DFT results

Na3Sr(CO3)(PO4) (space group P21) / r2SCAN / elastic constant (C44): 21.4 GPa / elastic constant (C55): 24.6 GPa / elastic constant (C66): 10.6 GPa / elastic constant (C15): -5.4 GPa / elastic constant (C25): 3.6 GPa / elastic constant (C35): -2.8 GPa
Ca₂Cu₂Ge (space group C2/c, #15) / r2SCAN / unscreened plasma energy of free electrons: 2.04 eV / least unscreened plasma energy over polarisations: 1.53 eV / lowest plasmon: 12.52 eV / plasmonic quality −ε1/ε2 at 633 nm: 0.25 / sunlight absorbed by an opaque piece: 43 % / daylight through a 10 nm film: 29 %
PdAs₄ (space group P2₁/c, #14) / r2SCAN / states at the Fermi level per eV per atom of its element (Pd 4d): 0.41 / states at the Fermi level per eV per atom of its element (As 4s): 0.067 / states at the Fermi level per eV per atom of its element (As 4p): 0.26
Sc2MgAl (space group P4/mmm) / r2SCAN / interband ε2 (3 eV): 9.0 / interband ε2 (5 eV): 7.7
Sc7Sn3N2 (space group I4/mmm) / r2SCAN / field gradient Vzz (N): 0.88 ×10²¹ V/m² / field gradient's asymmetry (N): 0.00 / quadrupole coupling size (N): 0.434 MHz / highest NQR line (N): 0.326 MHz
La₃Zn₃Al₈ (space group Immm, #71) / r2SCAN / formation energy: -0.4 eV/atom
NiSbO2I (space group P21/m) / r2SCAN+U+rVV10 / energy above hull: 98 meV/atom / density: 5.64 g/cm³ / formation energy with spin-orbit coupling: -0.984 eV/atom
Ag2SbTe2 (space group P-1) / r2SCAN+rVV10 / bulk modulus: 33 GPa
Cs₅AgAs₂ (space group R-3m, #166) / r2SCAN+rVV10 shifted to the HSE06 gap / calculated onset above band gap: 0.42 eV / onset of direct absorption at 10 per μm: 2.25 eV / direct absorption at 589 nm: 8.0 per μm / efficiency of an ideal solar cell 0.5 μm thick by direct absorption: 17.6 %
ZrTi3Ge2 (space group I4mm) / r2SCAN / states at the Fermi level per eV per atom of its element (Zr 4d): 0.64 / states at the Fermi level per eV per atom of its element (Ti 3d): 0.78 / states at the Fermi level per eV per atom of its element (Ge 4s): 0.005 / states at the Fermi level per eV per atom of its element (Ge 4p): 0.081
BaAg₆Cl₁₂ (space group R-3, #148) / r2SCAN+rVV10 / states at the Fermi level per eV per atom of its element (Ag 4d): 0.77 / states at the Fermi level per eV per atom of its element (Ba 5d): 0.041 / states at the Fermi level per eV per atom of its element (Cl 3p): 0.62
RbPaAs₂ (space group R-3m, #166) / r2SCAN+rVV10 / electron density of states mass: 13 m_e / effective density of conduction states at 300 K: 1.2e+21 per cm³ / distance to the next conduction band: 0.11 eV / hole mass: 1.7 m_e / hole density of states mass: 10 m_e / effective density of valence states at 300 K: 7.9e+20 per cm³